Simulation summary

## CoAgAl2 (P4mm, No. 99), (110)-oriented surface, d_slab = 4.5 Å
DFT-PBEsol results
mean distance to the nearest neighbour: 2.449 Å
distance between the film's outermost nuclei: 2.500 Å
shortest distance between two atoms: 2.349 Å

## W2S3Se (Cm, No. 8), two-dimensional (2D) nanosheet, 3-layer
PBE+D3(BJ) results
mean distance to the nearest neighbour: 2.428 Å
height between the outermost atoms: 15.66 Å
mean spacing of the layers: 6.178 Å

## InAuPdSn (P3m1, No. 156), (11-20)-oriented surface, d_slab = 4.2 Å
DFT-PBEsol results
mean distance to the nearest neighbour: 2.685 Å
distance between the film's outermost nuclei: 3.092 Å
shortest distance between two atoms: 2.660 Å

## Si2CGe (R3m, No. 160), (11-20)-oriented surface, d_slab = 5.3 Å
DFT-PBEsol results
mean distance to the nearest neighbour: 2.001 Å
distance between the film's outermost nuclei: 4.539 Å
shortest distance between two atoms: 1.804 Å

## Sc2InN3 (I4/mmm, No. 139), (110)-oriented surface, d_slab = 4.6 Å
DFT-PBE results
mean distance to the nearest neighbour: 2.176 Å
distance between the film's outermost nuclei: 2.407 Å
shortest distance between two atoms: 2.120 Å

## Ta2AsP (Imm2, No. 44), (010)-oriented surface, d_slab = 8.5 Å
DFT-PBEsol results
mean distance to the nearest neighbour: 2.512 Å
distance between the film's outermost nuclei: 7.074 Å
shortest distance between two atoms: 2.445 Å

## 1T-stannic selenide, two-dimensional (2D) nanosheet, 3-layer
PBE+D3(BJ) results
mean distance to the nearest neighbour: 2.729 Å
height between the outermost atoms: 15.24 Å
mean spacing of the layers: 6.020 Å

## CoCu2 (I4/mmm, No. 139), (110)-oriented surface, d_slab = 6.9 Å
DFT-PBEsol results
mean distance to the nearest neighbour: 2.392 Å
distance between the film's outermost nuclei: 5.229 Å
shortest distance between two atoms: 2.294 Å

## NbAs2 (C2/m), (100) surface, 12.2 Å film
DFT-PBEsol results
mean distance to the nearest neighbour: 2.611 Å
distance between the film's outermost nuclei: 10.47 Å
shortest distance between two atoms: 2.535 Å

## NaAlSSe (R3m, No. 160), (11-20)-oriented surface, d_slab = 12.6 Å
DFT (LDA) results
mean distance to the nearest neighbour: 2.457 Å
distance between the film's outermost nuclei: 11.43 Å
shortest distance between two atoms: 2.248 Å

## HfNi2GaAs (I4mm, No. 107), (100)-oriented surface, d_slab = 5.7 Å
DFT-PBE results
mean distance to the nearest neighbour: 2.410 Å
distance between the film's outermost nuclei: 4.774 Å
shortest distance between two atoms: 2.247 Å

## theta-aluminum(III) oxide, (001)-oriented surface, d_slab = 16.3 Å
DFT (LDA) results
mean distance to the nearest neighbour: 1.761 Å
distance between the film's outermost nuclei: 15.25 Å
shortest distance between two atoms: 1.696 Å

## zinc-blende AlAs (F-43m), (110) surface, 18.1 Å film
DFT-PBEsol results
mean distance to the nearest neighbour: 2.450 Å
distance between the film's outermost nuclei: 16.54 Å
shortest distance between two atoms: 2.428 Å

## Mo2AsP (Pmc21, No. 26), (010)-oriented surface, d_slab = 19.2 Å
DFT-PBE results
mean distance to the nearest neighbour: 2.458 Å
distance between the film's outermost nuclei: 17.82 Å
shortest distance between two atoms: 2.337 Å

## Ti2PBr (P-6m2, No. 187), (11-20)-oriented surface, d_slab = 8.4 Å
DFT-PBE results
mean distance to the nearest neighbour: 2.453 Å
distance between the film's outermost nuclei: 8.785 Å
shortest distance between two atoms: 2.392 Å

## As4S3Se3 (Cm, No. 8), two-dimensional (2D) nanosheet, 1-layer-thick film
PBE+D3(BJ) results
mean distance to the nearest neighbour: 2.426 Å
height between the outermost atoms: 5.673 Å
lattice constant a: 3.655 Å
lattice constant b: 9.246 Å

## BaSeO3 (barium selenite) (P21/m, No. 11), (010)-oriented surface, d_slab = 8.5 Å
DFT-PBEsol results
mean distance to the nearest neighbour: 1.899 Å
distance between the film's outermost nuclei: 8.006 Å
shortest distance between two atoms: 1.689 Å

## Rb2ClI (P4/mmm, No. 123), (110)-oriented surface, d_slab = 8.8 Å
DFT-r2SCAN results
mean distance to the nearest neighbour: 3.472 Å
distance between the film's outermost nuclei: 6.547 Å
shortest distance between two atoms: 3.304 Å

## Al2B3P5 (Cm, No. 8), (010)-oriented surface, d_slab = 6.8 Å
DFT-PBEsol results
mean distance to the nearest neighbour: 2.019 Å
distance between the film's outermost nuclei: 6.161 Å
shortest distance between two atoms: 1.906 Å

## WIrO4 (P-421m), (100) surface, 9.2 Å film
DFT-PBEsol results
mean distance to the nearest neighbour: 1.904 Å
distance between the film's outermost nuclei: 9.070 Å
shortest distance between two atoms: 1.813 Å

## HfZrO4 (hafnium zirconate) (P21, No. 4), (100)-oriented surface, d_slab = 15.1 Å
DFT-PBEsol results
mean distance to the nearest neighbour: 2.059 Å
distance between the film's outermost nuclei: 14.28 Å
shortest distance between two atoms: 1.957 Å

## WMoTe4, sheet
DFT-PBE results
mean distance to the nearest neighbour: 2.731 Å
height between the outermost atoms: 3.618 Å
lattice constant a: 3.548 Å
lattice constant b: 6.145 Å
mean distance from Te to its 3 nearest neighbours: 2.733 Å

## rutile titanium(IV) oxide (P42/mnm, No. 136), (101)-oriented surface, d_slab = 10.0 Å
DFT-PBE results
mean distance to the nearest neighbour: 1.842 Å
distance between the film's outermost nuclei: 8.972 Å
shortest distance between two atoms: 1.815 Å

## Ti2Ni2In (P42/mnm), (100) surface, 3.4 Å film
DFT-PBEsol results
mean distance to the nearest neighbour: 2.413 Å
distance between the film's outermost nuclei: 1.796 Å
shortest distance between two atoms: 2.350 Å

## NiRhCuAl (Pmm2, No. 25), (110)-oriented surface, d_slab = 6.4 Å
DFT-PBEsol results
mean distance to the nearest neighbour: 2.502 Å
distance between the film's outermost nuclei: 4.578 Å
shortest distance between two atoms: 2.451 Å

## TiGeSb (P4/nmm), (100) surface, 3.7 Å film
DFT-PBEsol results
mean distance to the nearest neighbour: 2.622 Å
distance between the film's outermost nuclei: 2.083 Å
shortest distance between two atoms: 2.541 Å

## CaPbZr2O6 (Pmm2)
DFT-PBEsol results
mean distance to the nearest neighbour: 2.106 Å
lattice constant a: 4.060 Å
lattice constant b: 8.157 Å
mean distance from Zr to its 5 nearest neighbours: 2.050 Å

## InGaBi2 (P3m1, No. 156), (11-20)-oriented surface, d_slab = 6.9 Å
DFT-PBEsol results
mean distance to the nearest neighbour: 2.779 Å
distance between the film's outermost nuclei: 5.265 Å
shortest distance between two atoms: 2.721 Å

## ScAuGe (P63mc, No. 186), (11-20)-oriented surface, d_slab = 6.5 Å
DFT-PBEsol results
mean distance to the nearest neighbour: 2.687 Å
distance between the film's outermost nuclei: 4.915 Å
shortest distance between two atoms: 2.582 Å

## TaNbC (P3m1, No. 156), (11-20)-oriented surface, d_slab = 6.3 Å
DFT-PBE results
mean distance to the nearest neighbour: 2.116 Å
distance between the film's outermost nuclei: 4.577 Å
shortest distance between two atoms: 2.082 Å

## YSc4N5 (Immm, No. 71), (010)-oriented surface, d_slab = 6.9 Å
DFT-PBE results
mean distance to the nearest neighbour: 2.236 Å
distance between the film's outermost nuclei: 4.668 Å
shortest distance between two atoms: 2.173 Å

## MnP-type zirconium monotelluride, (001)-oriented surface, d_slab = 14.1 Å
DFT-PBE results
mean distance to the nearest neighbour: 2.887 Å
distance between the film's outermost nuclei: 13.43 Å
shortest distance between two atoms: 2.836 Å